| Formula | Space group | Case | Method | Remark | Result | experiment |
|---|---|---|---|---|---|---|
| SrIrRhS6 | P312 | - | DFT-LDA | - | density of states within about 0.2 eV of the Fermi level 0.439 states/eV per atom | - |
| Na3AsS4 | Pmn21 | - | DFT (PBEsol) | - | bulk modulus 23 GPa | - |
| Au4CuGa | Cmmm | - | DFT (PBEsol) | - | bulk modulus 158 GPa | - |
| Au3TaS3Te | R3m | - | DFT (PBEsol) | doubtful | static dielectric constant 8.8 | - |
| Y3CuSnS7 | P63 | (0001) biaxial strain, ε_∥ = +3%, ε_⊥ = 0 | DFT (PBEsol) | - | static dielectric constant 18.0 | - |
| LiLa2CuO2S2 | P-4m2 | under biaxial strain of +1.6% in the (100) plane | HSE06 hybrid DFT | - | computed band gap 3.24 eV | - |
| Ba3Ti2O6 | I4/mmm | - | DFT (PBEsol) | - | formation energy -2.94 eV/atom | - |
| NbWMo4 | P3m1 | - | PET-MAD-S 1.6 (machine-learned potential) | without LO-TO splitting | highest zone-center phonon frequency 215 cm-1 | - |
| Au2Al | P63/mmc | - | DFT (PBEsol) | without LO-TO splitting | highest zone-center phonon frequency 322 cm-1 | - |
| Ni3Sn | I4/mmm | -1% biaxial strain in the (110) plane | PET-MAD-S 1.6 (machine-learned potential) | without LO-TO splitting | highest zone-center phonon frequency 265 cm-1 | - |
| Al2NP | R3m | - | PET-OMat-S (machine-learned potential) | - | bulk modulus 110 GPa | - |
| LaNiSi2 | R3m | at the lattice parameters of SrNiSi2 | HSE06 hybrid DFT | - | density of states within about 0.2 eV of the Fermi level 0.416 states/eV per atom; mean Fermi velocity 4.699 10⁵ m/s | - |
| Al4N3As | Pmm2 | - | vdW-DF3-opt2 | - | computed band gap 0.00 eV | - |
| 2H-WS2 | P63/mmc | at 4 GPa | r2SCAN+D3(BJ) | - | lattice constant a 3.139 Å; lattice constant c 11.87 Å; density 8.131 g/cm³; mean distance to the nearest neighbour 2.393 Å; shortest distance from W to its first shell of neighbours 2.393 Å; longest distance from W to its first shell of neighbours 2.393 Å | WS2 (hexagonal P63/mmc) at ambient pressure: a = 3.164, c = 12.35 Å; WS2 (tungstenite, P63/mmc) at ambient pressure: density 7.732 g/cm³ (calculated from X-ray cell) |
| ordered Mg0.5Cd0.25Hg0.25Te | P3m1 | - | HSE06 hybrid DFT | - | lattice constant a 4.610 Å; lattice constant c 15.03 Å; density 5.234 g/cm³; mean distance to the nearest neighbour 2.817 Å | - |
| Ta2VN3 | P-62c | - | HSE06 hybrid DFT | without LO-TO splitting | highest zone-center phonon frequency 774 cm-1 | - |